otherwise hydrogen-terminated Si(110) surface, band of the Ge-H stretch of GeH bonded to Ge and two Si (one mode per cell) at the reacting site before the step Br* + H* → HBr(g) (at two bonded surface atoms (Ge-Br and Ge-H)), supercell cross-section 1.3 nm² | GGA-PBEsol (remark: not checked against measurements) | integrated IR absorption intensity per cell, polarised along the surface normal: 8.5 km/mol